DFT results

formula; symmetry; case; functional; result
Ca₂MgTl₄Al₂; C2/m, #12; -; LDA; density of electronic states g(E) within roughly 0.4 eV on either side of the Fermi level 0.414 states/eV per atom
Fe₅Pt₂PdNi₂; P4/mmm, #123; Co_Pt, 12.5% Co substitution; PBEsol; "density of electronic states g(E) within roughly 0.4 eV on either side of the Fermi level 0.855 states/eV per atom; spin polarisation near the Fermi level -42.24 %; net magnetic moment of the simulation cell (spin only) 65.13 Bohr magnetons; highest spin moment of any atom 2.798 Bohr magnetons"